DFT results

DD-RSH-CAM+SOC run on ScAgSe2 in P3m1 finished: computed band gap = 2.24 eV
LDA run on cubic AuCu in Pm-3m, cubic finished: computed band gap = 0.00 eV
r²SCAN+rVV10 run on Nb4V2Mo3 in P-3m1, +2% biaxial strain in the (0001) plane, other dimensions held finished: computed band gap = 0.00 eV
r2SCAN run on tetragonal Sr3TiFe2O9 in P4/mmm, tetragonal, -1.6% uniaxial strain along [110] finished: computed band gap = 0.00 eV
HSE06 run on monoclinic Sb2O5 in C2/c, monoclinic finished: computed band gap = 2.22 eV; vs lab value: Sb2O5 (phase not stated): band gap = 3.0 eV (anodic passive film on the metal)
HSE06 run on trigonal Gd2CN2O2 in P-3m1, trigonal, +0.75% biaxial strain in the (0001) plane finished: computed band gap = 4.92 eV
HSE06 run on tetragonal ordered NaMgAs0.5P0.5 in P-4m2, tetragonal finished: computed band gap = 2.00 eV
HSE06 run on MgHg2Zn2Te5 in R3m, R3m order with 21% unlike pairs finished: computed band gap = 0.86 eV
r2SCAN run on monoclinic Ta6O in C2/m, monoclinic, at 3 GPa finished: computed band gap = 0.00 eV
PBEsol run on trigonal NbWSi2C4 in P3m1, trigonal finished: computed band gap = 0.00 eV
LDA run on trigonal CaMg2Hf9C3 in P-3m1, trigonal finished: computed band gap = 0.00 eV
r2SCAN run on NaGaTe2 in P-4m2 finished: computed band gap = 0.67 eV
HSE06 run on VPt5Ag2 in I4/mmm finished: computed band gap = 0.00 eV
PBEsol run on PbCd2SeTe2 in P3m1, at 2 GPa finished: computed band gap = 0.43 eV
HSE06 run on Mn2FeSn3 in Cmmm finished: computed band gap = 0.00 eV
HSE06 run on In3AlP2Sb2 in Amm2 finished: computed band gap = 0.70 eV
r2SCAN run on tetragonal TiMnPd6 in P4/mmm, tetragonal finished: computed band gap = 0.00 eV
HSE06 run on monoclinic MnPdSb4 in P2/m, monoclinic, spins up-up-down-down finished: computed band gap = 0.00 eV
LDA run on orthorhombic C3Te2 in Cmce, orthorhombic finished: computed band gap = 0.49 eV
HSE12 run on orthorhombic MnBAsO in Pmc21, orthorhombic, at 6 GPa finished: computed band gap = 0.00 eV
HSE06 run on PdTa2Te5Se in Cm finished: computed band gap = 0.00 eV
rSCAN run on kotulskite (PdTe) in P63/mmc, hexagonal finished: computed band gap = 0.00 eV; vs lab value: band gap = 0 eV (NiAs type, a metal, no gap)
PBEsol run on monoclinic ordered Pb2SnS1.5Se1.5 in Cm, monoclinic, -1.5% biaxial strain in the (100) plane finished: computed band gap = 0.00 eV
M11 run on orthorhombic CS2 in Cmce, orthorhombic finished: computed band gap = 8.64 eV